First-principles data

AgZn$_{7}$Al$_{12}$ [R-3, no. 148] by r²SCAN → ⟨V$_{Bader}$⟩(Ag) 19.7 Å3, ⟨V$_{Bader}$⟩(Zn) 17.4 Å3, ⟨V$_{Bader}$⟩(Al) 15.1 Å3
TiNiB [Cmcm, no. 63] by r²SCAN → ⟨V$_{Bader}$⟩(Ti) 8.6 Å3, ⟨V$_{Bader}$⟩(Ni) 13.2 Å3, ⟨V$_{Bader}$⟩(B) 9.4 Å3
Sc2Co3Ga9 [C2/c] by r²SCAN → ⟨V$_{Bader}$⟩(Sc) 11.3 Å3, ⟨V$_{Bader}$⟩(Co) 14.0 Å3, ⟨V$_{Bader}$⟩(Ga) 15.5 Å3
SmNi2Sb2 [P4/nmm, tetragonal] by r²SCAN → ⟨V$_{Bader}$⟩(Sm) 19.4 Å3, ⟨V$_{Bader}$⟩(Ni) 15.1 Å3, ⟨V$_{Bader}$⟩(Sb) 23.8 Å3
Ca$_{3}$In$_{2}$Si$_{4}$ [C2/m, no. 12] by r²SCAN → ⟨V$_{Bader}$⟩(Ca) 14.9 Å3, ⟨V$_{Bader}$⟩(In) 24.2 Å3, ⟨V$_{Bader}$⟩(Si) 29.3 Å3
Mn$_{2}$Rh$_{3}$Sn [Cmmm, no. 65] by r²SCAN → ⟨V$_{Bader}$⟩(Mn) 10.7 Å3, ⟨V$_{Bader}$⟩(Rh) 17.7 Å3, ⟨V$_{Bader}$⟩(Sn) 14.9 Å3
Sc8As3PSe4 [R-3m] by r²SCAN → ⟨V$_{Bader}$⟩(Sc) 11.2 Å3, ⟨V$_{Bader}$⟩(As) 29.5 Å3, ⟨V$_{Bader}$⟩(P) 28.1 Å3, ⟨V$_{Bader}$⟩(Se) 29.7 Å3
KMoF$_{6}$ [Immm, no. 71] by r2SCAN+U → ⟨V$_{Bader}$⟩(K) 20.4 Å3, ⟨V$_{Bader}$⟩(Mo) 8.9 Å3, ⟨V$_{Bader}$⟩(F) 16.9 Å3
NaInCr4S8 [F-43m] by r²SCAN → ⟨V$_{Bader}$⟩(Na) 8.9 Å3, ⟨V$_{Bader}$⟩(In) 19.7 Å3, ⟨V$_{Bader}$⟩(Cr) 10.0 Å3, ⟨V$_{Bader}$⟩(S) 25.9 Å3
SiPBr [Pmn2$_{1}$, no. 31] by r2SCAN+rVV10 → ⟨V$_{Bader}$⟩(Si) 8.5 Å3, ⟨V$_{Bader}$⟩(P) 29.6 Å3, ⟨V$_{Bader}$⟩(Br) 34.6 Å3
RbAlThSe$_{4}$ [P2$_{1}$/m, no. 11] by r2SCAN+rVV10 → ⟨V$_{Bader}$⟩(Rb) 28.9 Å3, ⟨V$_{Bader}$⟩(Al) 5.7 Å3, ⟨V$_{Bader}$⟩(Th) 22.1 Å3, ⟨V$_{Bader}$⟩(Se) 37.6 Å3
AuScS$_{2}$ [R3m, no. 160] by r²SCAN → ⟨V$_{Bader}$⟩(Au) 24.0 Å3, ⟨V$_{Bader}$⟩(Sc) 10.0 Å3, ⟨V$_{Bader}$⟩(S) 24.1 Å3
LiErS$_{2}$ [R-3m, no. 166] by r²SCAN → ⟨V$_{Bader}$⟩(Li) 3.9 Å3, ⟨V$_{Bader}$⟩(Er) 14.4 Å3, ⟨V$_{Bader}$⟩(S) 30.6 Å3
CaMg$_{2}$BiAs [P3m1, no. 156] by r2SCAN+rVV10 → ⟨V$_{Bader}$⟩(Ca) 15.1 Å3, ⟨V$_{Bader}$⟩(Mg) 7.4 Å3, ⟨V$_{Bader}$⟩(Bi) 54.4 Å3, ⟨V$_{Bader}$⟩(As) 47.2 Å3
Y$_{2}$Ag$_{2}$Sn [P4/mbm, no. 127] by r²SCAN → ⟨V$_{Bader}$⟩(Y) 16.7 Å3, ⟨V$_{Bader}$⟩(Ag) 26.3 Å3, ⟨V$_{Bader}$⟩(Sn) 32.8 Å3
Sc$_{5}$Cu$_{2}$Te [I4/mcm, no. 140] by r²SCAN → ⟨V$_{Bader}$⟩(Sc) 13.7 Å3, ⟨V$_{Bader}$⟩(Cu) 27.4 Å3, ⟨V$_{Bader}$⟩(Te) 37.5 Å3
Ca$_{2}$Ag$_{9}$Sn [R-3m, no. 166] by r²SCAN → ⟨V$_{Bader}$⟩(Ca) 14.9 Å3, ⟨V$_{Bader}$⟩(Ag) 21.2 Å3, ⟨V$_{Bader}$⟩(Sn) 30.0 Å3
C14H16F2O2 [P-1] by r2SCAN+rVV10 → ⟨V$_{Bader}$⟩(C) 9.2 Å3, ⟨V$_{Bader}$⟩(H) 6.2 Å3, ⟨V$_{Bader}$⟩(O) 14.1 Å3, ⟨V$_{Bader}$⟩(F) 15.6 Å3
Y$_{8}$PtAu$_{2}$ [C2/m, no. 12] by r²SCAN → ⟨V$_{Bader}$⟩(Y) 21.1 Å3, ⟨V$_{Bader}$⟩(Pt) 45.1 Å3, ⟨V$_{Bader}$⟩(Au) 42.2 Å3
Zn$_{2}$(BO$_{3}$)Cl [R-3c, no. 167] by r²SCAN → ⟨V$_{Bader}$⟩(Zn) 11.3 Å3, ⟨V$_{Bader}$⟩(B) 1.7 Å3, ⟨V$_{Bader}$⟩(O) 16.5 Å3, ⟨V$_{Bader}$⟩(Cl) 35.0 Å3
Ba$_{2}$AlRuO$_{6}$ [Fm-3m, no. 225] by r²SCAN → ⟨V$_{Bader}$⟩(Ba) 19.6 Å3, ⟨V$_{Bader}$⟩(Al) 3.4 Å3, ⟨V$_{Bader}$⟩(Ru) 9.8 Å3, ⟨V$_{Bader}$⟩(O) 11.8 Å3
Ca$_{2}$Mn$_{3}$CuGe$_{4}$ [P-4m2, no. 115] by r²SCAN → ⟨V$_{Bader}$⟩(Ca) 13.9 Å3, ⟨V$_{Bader}$⟩(Mn) 14.8 Å3, ⟨V$_{Bader}$⟩(Cu) 15.9 Å3, ⟨V$_{Bader}$⟩(Ge) 24.3 Å3
GdScSi [I4/mmm, no. 139] by r²SCAN → ⟨V$_{Bader}$⟩(Gd) 21.1 Å3, ⟨V$_{Bader}$⟩(Sc) 14.4 Å3, ⟨V$_{Bader}$⟩(Si) 33.3 Å3
Mg$_{3}$Ir$_{2}$Al$_{7}$ [C2/c, no. 15] by r²SCAN → ⟨V$_{Bader}$⟩(Mg) 6.6 Å3, ⟨V$_{Bader}$⟩(Ir) 42.5 Å3, ⟨V$_{Bader}$⟩(Al) 15.7 Å3
As$_{2}$OS$_{2}$ [P1, no. 1] by r2SCAN+rVV10 → ⟨V$_{Bader}$⟩(As) 18.1 Å3, ⟨V$_{Bader}$⟩(O) 13.9 Å3, ⟨V$_{Bader}$⟩(S) 26.6 Å3
La$_{3}$ON$_{2}$ [P-3m1, no. 164] by r²SCAN → ⟨V$_{Bader}$⟩(La) 20.3 Å3, ⟨V$_{Bader}$⟩(N) 16.4 Å3, ⟨V$_{Bader}$⟩(O) 14.8 Å3
CaPd$_{2}$F$_{6}$ [C2/c, no. 15] by r²SCAN → ⟨V$_{Bader}$⟩(Ca) 12.7 Å3, ⟨V$_{Bader}$⟩(Pd) 16.2 Å3, ⟨V$_{Bader}$⟩(F) 14.6 Å3
Cs$_{3}$GaSe$_{3}$ [P2$_{1}$/c, no. 14] by r2SCAN+rVV10 → ⟨V$_{Bader}$⟩(Cs) 39.3 Å3, ⟨V$_{Bader}$⟩(Ga) 14.4 Å3, ⟨V$_{Bader}$⟩(Se) 42.1 Å3
Ru4H3BC12O12 [Cm] by r2SCAN+rVV10 → ⟨V$_{Bader}$⟩(Ru) 15.3 Å3, ⟨V$_{Bader}$⟩(H) 8.8 Å3, ⟨V$_{Bader}$⟩(B) 6.8 Å3, ⟨V$_{Bader}$⟩(C) 10.3 Å3, ⟨V$_{Bader}$⟩(O) 19.4 Å3
K$_{3}$Ba$_{2}$CeO$_{6}$ [C2/m, no. 12] by r²SCAN → ⟨V$_{Bader}$⟩(K) 20.6 Å3, ⟨V$_{Bader}$⟩(Ba) 24.9 Å3, ⟨V$_{Bader}$⟩(Ce) 16.1 Å3, ⟨V$_{Bader}$⟩(O) 17.8 Å3
C$_{10}$H$_{14}$CoN$_{8}$O$_{2}$ [P-1, no. 2] by r2SCAN+rVV10 → ⟨V$_{Bader}$⟩(Co) 8.9 Å3, ⟨V$_{Bader}$⟩(C) 8.0 Å3, ⟨V$_{Bader}$⟩(O) 15.6 Å3, ⟨V$_{Bader}$⟩(N) 16.2 Å3, ⟨V$_{Bader}$⟩(H) 6.1 Å3
C$_{4}$H$_{12}$Co$_{2}$N$_{2}$O$_{8}$P$_{2}$ [P-1, no. 2] by r2SCAN+U+rVV10 → ⟨V$_{Bader}$⟩(N) 10.3 Å3, ⟨V$_{Bader}$⟩(H) 4.3 Å3, ⟨V$_{Bader}$⟩(Co) 11.5 Å3, ⟨V$_{Bader}$⟩(C) 7.6 Å3, ⟨V$_{Bader}$⟩(P) 2.8 Å3, ⟨V$_{Bader}$⟩(O) 16.2 Å3